Simulation summary

At the HSE level, ordered Ba0.75Sr0.25Si2 (space group #164) (remark: doubtful: it includes the strain energy of another functional's geometry) shows an enthalpy of formation of -0.37 eV atom⁻¹.

According to HSE06+D3, a freestanding sheet of RuSe2 (ruthenium selenide) (space group #12) (3-layer) has a theoretical minimum direct energy gap of 1.080 eV.

At the HSEsol level, a freestanding sheet of Mo3WSe4Te4 shows a theoretical largest spacing between adjacent energy levels near the Fermi level of 1.796 eV and a theoretical E_LUMO − E_HOMO of 1.796 eV.

At the GGA-PBEsol level, the (11-20) face of intermetallic CoPt3Ni3 (space group #160) (4.0 Å thick film) shows an average DOS within approximately ±0.2 eV of the Fermi level of 1.547 states/eV per atom, a near-E_F spin polarization of -66.80 % and a maximum local spin moment of 2.081 μB.

At the GGA-PBEsol level, Cd at the Nb position in lithium niobite (NbLiO2) (1 out of 8) shows a theoretical E_LUMO − E_HOMO of 0.000 eV.

At the SG4 level, La3Co2In4 (space group P3) shows an average DOS within approximately ±0.4 eV of the Fermi level of 0.828 states/eV per atom.

According to PET-OMat-S (machine-learned potential), a neutral native Ag interstitial in intermetallic Ag14GaSn (space group #38) (32-atom simulation cell, with respect to the elemental phases) has a ΔE_f of 1.72 eV.

According to GGA-PBEsol, Pd at the Al position (next to 8 Al and 4 Ti) in r-Al2Ti (1 out of 16) has an average DOS within approximately ±0.4 eV of the Fermi level of 0.486 states/eV per atom.